First-principles data

polar orthorhombic Hf<sub>0.5</sub>Zr<sub>0.5</sub>O<sub>2</sub> (space group 29) with cation-site Y at 12.5% and compensating O vacancies on 3.12% of the O sublattice, (001) thin film, 0% epitaxial strain, one Hf<sub>14</sub>Zr<sub>14</sub>Y<sub>4</sub>O<sub>62</sub> SQS supercell, lowest unconstrained path found for ferroelectric switching of 32 f.u. by HSE06 on r²SCAN+rVV10 geometries -> calculated bandgap energy (at the transition state) 5.08 eV
alpha-cristobalite SiO<sub>2</sub> (101) surface, single silanol coverage 4.9 /nm², reaction O-Co(MeCp)* + H2O → O-Co(OH)* + MeCpH (co-reactant's ligand exchange; following O-H* + Co(MeCp)2 → O-Co(MeCp)* + MeCpH; the grafted Co is bonded to one O and one OH of the surface), periodic surface cell, 1.63 nm² by transition-state theory on HSE06-D3(BJ)//r²SCAN+rVV10 (remark: r2SCAN+rVV10 missed its lab check on barriers; a higher saddle may lie on the way; a spin crossing wasn't calculated; the products lie above the transition state; the reference surface relaxed to a lower form) -> lg(r/s⁻¹) per free surface site, gas → TS, 1 Torr, 100 °C -3.3, lg(r/s⁻¹) per free surface site, gas → TS, 1 Torr, 200 °C -2.3, lg(r/s⁻¹) per free surface site, gas → TS, 1 Torr, 300 °C -1.6, lg(r/s⁻¹) per free surface site, gas → TS, 1 Torr, 400 °C -1.2, log10(k/s⁻¹) from the adsorbed state at 100 °C 3.6, log10(k/s⁻¹) from the adsorbed state at 200 °C 5.5
oxygen interstitial (O_i) in amorphous In-Zn oxide with In:Zn = 1:1, site whose q = 0 relaxed structure is a peroxide, cation distances 1.96 Å (Zn) and 2.09 Å (Zn) for one O, 2.06 Å (Zn) and 2.13 Å (In) for the other by r2SCAN meta-GGA (remark: a learned potential made the glass; not checked against measurements, and a related check on crystals missed; a single hole may be bound too weakly; one site in one model) -> trap depth E<sub>c</sub> − E<sub>t</sub> (0/-) 0.30 eV, trap depth E<sub>c</sub> − E<sub>t</sub> (-/2-) 0.39 eV, trap level E<sub>t</sub> − E<sub>v</sub> (0/-) 0.53 eV, trap level E<sub>t</sub> − E<sub>v</sub> (-/2-) 0.44 eV
atomic H adsorbed on Si-terminated PtSi(011) (axes b < a < c) precovered with 7.6 F per nm², cell cross-section 1.58 nm^2 by optB88-vdW//rev-vdW-DF2 (remark: the same calculation in rev-vdW-DF2 missed its lab check on clean surfaces; the surface itself rearranges; the layer rearranges into a lower form than its reference; an adsorbed state may be short-lived; the layer has a lower arrangement that the search missed; may include a further rebuilding of the surface) -> formation energy w.r.t. H<sub>2</sub> gas 0.03 eV, E<sub>ads</sub> − E<sub>ads</sub>(clean surface), positive if weaker 0.66 eV
initially bare monoclinic HfO2(-111), then modified (O replaced by S: 0.8 per nm²), recoil ejection of Hf from the surface, kick along the outward normal to the Hf atom, which has 5 Hf-O and 1 Hf-S bonds to the surface and lies 1.13 Å below the highest atom, 1.31 nm² cell at 0 K, one trajectory after a recoil of 17.93 eV, the departing fragment being the kicked atoms with any ligands that hung on them, less any that have broken away by r²SCAN molecular dynamics -> total on-site magnetic moment of the departing fragment's atoms at 13.46 fs 0.00 Bohr magnetons, total on-site magnetic moment of the departing fragment's atoms at 24.7 fs 0.00 Bohr magnetons, total on-site magnetic moment of the departing fragment's atoms at 39.48 fs 0.00 Bohr magnetons, total on-site magnetic moment of the departing fragment's atoms at 53.08 fs 0.00 Bohr magnetons, total on-site magnetic moment of the departing fragment's atoms at 70.91 fs 0.00 Bohr magnetons, total on-site magnetic moment of the departing fragment's atoms at 94.83 fs 0.00 Bohr magnetons
low-density amorphous InGaZnO<sub>4</sub> (5.53 g/cm³), O atom (neighbours In at 2.05 Å (which has 5 O), In at 2.08 Å (5 O), In at 2.13 Å (6 O); 2.53 Å from the defect) at an O vacancy with one H 2.7 Å away (charge -1; as H on metal; the missing O was bonded to 1 Ga and 2 Zn; the metals nearest to the vacant site are Ga at 1.4 Å, Zn at 1.8 Å, Ga at 2.9 Å, Zn at 3.4 Å and Ga at 3.7 Å) by LAK on r²SCAN geometries (remark: such values missed their lab check; a learned potential made the glass; metals trap two of the electrons, and in HSE06 such forms are almost never as stable as charge +1) -> ¹⁷O QCC (C_Q) 5.17 MHz, electric field gradient asymmetry parameter 0.39
homogeneous gas reaction in which MoHF<sub>5</sub> and BH<sub>3</sub> swap ligands to yield MoH<sub>2</sub>F<sub>4</sub> and BH<sub>2</sub>F by ωB97X-D3(BJ) (remark: a species has a lower, rearranged form) -> ΔS of reaction at 1 bar and 298 K 18.3 J/(mol K), zero-point energy correction to the reaction enthalpy 1.6 kJ/mol
H-terminated Si(111) (one H per surface Si atom), etch step (*Si)GeH2(OH) + HF(g) + H2O(g) → *SiH + GeH2F(OH)(g) + H2O(g) (HF breaking the last Ge-Si back bond, with H2O as the proton's relay), supercell cross-section 1.15 nm² by HSE06-D3(BJ)//r²SCAN+rVV10 with a CCSD(T) cluster correction (remark: r2SCAN+rVV10 missed its lab check on barriers; a higher saddle may lie on the way; a lower path may exist; the reference surface relaxed to a lower form; the saddle covers only part of the step) -> energy barrier from the adsorbed reactants to the transition state 2.06 eV, ΔE<sub>TS</sub> vs. isolated reactants 1.21 eV, ΔE‡_rev (adsorbed products → TS) 1.88 eV
β-Ga2O3 (C2/m), Rh on Ga's site, charge +2, spin 1, on the Ga site with 6 O at a mean 2.00 Å, about Cs symmetry, nucleus: Ga with 6 O at 1.91 to 2.10 Å, 3.12 Å from the atom with the most spin, mean of 2 alike by HSE06 hybrid DFT (remark: the isotropic part lacks core polarization) -> gallium-69 hyperfine parameter along the principal axis of weakest coupling -10.8 MHz, intermediate-magnitude principal value of the ⁶⁹Ga hyperfine tensor -11.8 MHz, ⁶⁹Ga principal hyperfine coupling constant (largest in magnitude) -11.9 MHz
Al3Ti (I4/mmm), free-standing 1.83 nm thick (112) film, D022 structure, 8 atomic layers, 300 K, current along [1-10] by PBEsol on rescaled r²SCAN geometries (remark: not checked against measurements; functionals differ widely on its moments) -> width-normalized ballistic conductance 7.65 G₀/nm, ballistic conductance per unit cross-sectional area 0.325 ×10¹⁵ S/m², ballistic conductance per unit area normalised by its bulk value 0.663, (σ/τ)/(σ/τ)_bulk at equal constant τ 0.393
amorphous In-Ga-O with In:Ga = 1:2, O atom (bonded to 1 In and 2 Ga; 3.01 Å from the defect) at an O vacancy holding two H (charge +2; as one H on metal and a hydroxyl; the missing O was bonded to 2 In and 1 Ga; nearest metals Ga at 1.9 Å, In at 2.7 Å, Ga at 3.0 Å, Ga at 3.2 Å and In at 3.4 Å) by r2SCAN meta-GGA (remark: such values missed their lab check; a learned potential made the glass) -> ¹⁷O QCC (C_Q) 5.01 MHz, electric field gradient asymmetry parameter 0.78
a Ge dangling bond (backed by two Si and one Ge) near the interface of SiO2 on relaxed Si0.5Ge0.5(001), 0.9 Å into the Si0.5Ge0.5 from interface 1, total charge 0, reaction: Ge• + HCl → Ge-Cl + H by LC-ωPBE (remark: one path at one site in one model; the released atom ends up bonded, not free; an end point may not be fully relaxed; the path dips below its start; not checked against measurements) -> initial-state energy relative to the isolated neutral dangling bond and gas-phase HCl 1.02 eV